DFT results

orthorhombic Ti3Ru (Immm) | r²SCAN | formation enthalpy: -0.43 eV per atom
rhombohedral iridium(III) selenide (R-3c) | r²SCAN | effective mass of holes in the a–b plane: 0.77 m_0 | effective hole mass along the crystallographic c axis: 0.49 m_0
orthorhombic Y3HfAs4 (Cmmm) | r²SCAN | ε2 at 0.5 eV excluding the intraband (Drude) term: 2.2 | ε2 at 0.75 eV excluding the intraband (Drude) term: 1.2 | ε2 at 1 eV excluding the intraband (Drude) term: 2.3 | ε2 at 1.25 eV excluding the intraband (Drude) term: 5.1 | ε2 at 1.5 eV excluding the intraband (Drude) term: 6.2 | ε2 at 2 eV excluding the intraband (Drude) term: 8.2
Rb3La2PuSe6 (C2/m) | r2SCAN+rVV10 | net spin moment: 0.42 μB/atom
C7H3AgN2O2S (P21/c) | r2SCAN+rVV10 | closest Ag–N contact distance: 2.30 Å
rhombohedral Mg2InN (R-3m) | r²SCAN | width of the hyperbolic region: 1.86 eV | interband ε2 averaged over 800–2500 nm: 34
tetragonal NaLaCo4P4 (P4/mmm) | r²SCAN | color coordinate L*: 75 | redness (a*): -2 | CIELAB b*: 4 | colour coordinate C* (CIELAB): 4
Ca4FeGa3O10 (P21/c) | r2SCAN+U shifted to the HSE06 gap | refractive index at 589 nm nearly normal to the ab plane: 1.92 | refractive index n along [010] at λ = 589 nm: 1.94 | refractive index at 589 nm in a direction 7° from the a axis: 1.95
tetragonal CdBeS2 (I-42d) | HSE | theoretical VBM–CBM gap: 3.53 eV
orthorhombic LaNi4Cu (Cmmm) | r²SCAN | Bader volume averaged over La sites: 19.4 Å³ | Bader volume averaged over Ni sites: 13.0 Å³ | Bader volume averaged over Cu sites: 13.6 Å³
K3Cd2RhO6 (C2/m) | r²SCAN | net spin moment: 0.00 μB/atom
AgCuF3 (P21/c) | r²SCAN | cell volume per atom: 12.7 Å3/atom
orthorhombic Ca7Ag3N2 (Cmmm) | r²SCAN | product of resistivity and electron mean free path along the least favourable axis: 36.3 ×10⁻¹⁶ Ω m²
tetragonal LaMgPd2Al (P4/nmm) | r²SCAN | 5d-projected electron count per La site in the occupied bands: 2.1 | mean energy of the filled lanthanum 5d states measured from the Fermi level: -2.26 eV | 4f-projected electron count per La site in the occupied bands: 0.2 | mean energy of the filled lanthanum 4f states measured from the Fermi level: -1.95 eV | 4d-projected electron count per Pd site in the occupied bands: 9.4 | mean energy of the filled palladium 4d states measured from the Fermi level: -3.49 eV
rhombohedral Li4OsH6 (R-3c) | r²SCAN | r²SCAN energy gap without spin-orbit interaction: 3.18 eV
cubic Ti4Ir7Ge6 (Im-3m) | r²SCAN | bulk modulus B0: 220 GPa